At the PET-OMat-S (machine-learned potential) level, orthorhombic ordered RhCd0.5Hg1.5 (Cmmm) (uniaxial [010] strain of -1.5%) shows a strain-induced change in total energy of 0.830 meV atom⁻¹ and a uniaxial stress (+ tensile, − compressive) of -0.952 GPa.
According to DFT (r2SCAN), rhombohedral silver nitrate (AgNO3) (R-3c) (remark: doubtful: it includes the strain energy of another functional's geometry) has a ΔE relative to R3c of -0.030 meV atom⁻¹.
According to DFT (r2SCAN), tetragonal Ru5TaSi4 (P4/mmm) (under biaxial strain of -0.75% in the (110) plane) has a unit cell dimension a of 2.913 angstrom, a cell length c of 15.20 angstrom, a ρ of 10.28 g/cm^3, a mean NN distance of 2.499 angstrom, a shortest Ru–neighbor distance in the first coordination shell of 2.442 angstrom and a distance from Ru to its farthest first-shell neighbor of 2.913 angstrom.
At the DFT (PBEsol) level, monoclinic Co3RhRu2Ta2 (C2/m) shows a B_0 of 284 GPa.
According to PET-OMat-S (machine-learned potential), trigonal ordered Mg0.5Hg0.5MoN2 (P-3m1) has an atomic volume of 11.8 Å³/atom.
At the DFT (r2SCAN) level, monoclinic CuRhTe4 (P2/m) (uniaxial [100] strain of +1.6%) shows a unit cell dimension a of 5.499 angstrom, a lattice constant b of 3.956 angstrom, a cell length c of 7.203 angstrom, a ρ of 7.175 g/cm^3, a mean NN distance of 2.620 angstrom and a shortest Cu–neighbor distance in the first coordination shell of 2.574 angstrom.
According to DFT (PBEsol), orthorhombic lutetium borate (LuBO3) (Pmmn) (remark: without LO-TO splitting) has a highest phonon wavenumber at q = 0 (without LO–TO splitting) of 1456 cm-1.
At the DFT (r2SCAN) level, monoclinic Li2SiSe3 (Cc) shows a formation energy from the elements of -1.01 eV/atom.
At the DFT (r2SCAN) level, Nb3Rh (Pm-3n) shows a B_0 of 215 GPa.
At the DFT (r2SCAN) level, trigonal AlGa2P2Sb (P3m1) shows a formation energy from the elements of -0.42 eV/atom.
According to DFT (PBEsol), tetragonal Ga3ZnBa (I4mm) has a frequency of the lowest Γ-point optical mode (negative values denote imaginary frequencies) of 70.36 cm-1.
At the optB88-vdW level, rhombohedral ordered Cd0.2Zn0.8S0.8Te0.2 (R3m) (remark: doubtful: it includes the strain energy of another functional's geometry) shows a formation energy from the elements of -0.75 eV/atom.